compound; symmetry; case; method; remark; result; experimental value
LiNbO3-type TiZnO3; -; W(Ti), sublattice concentration 1/8; WC; -; "calculated max. energy gap near EF 2.325 eV; calculated HOMO-LUMO energy gap ΔEHL 0.000 eV"; undoped TiZnO3 (R-3): band gap = 3.1 eV
W-Ir-Rh compound WIr2Rh; Amm2; neutral V(W) (site 2 of 2), 32-atom supercell, elemental reference states; rMS-RPBEl; doubtful: it includes the strain energy of another functional's geometry; formation energy E_f 2.93 eV; -
AcCN2F; P21/m; (010)-oriented surface, 8.2 Å thin film; SevenNet-0 (machine-learned potential); -; surface energy 0.50 J/m2; -
Mg2Sn3Se2Te3; Immm; -; B1WC; -; calculated band-gap energy 0.84 eV; -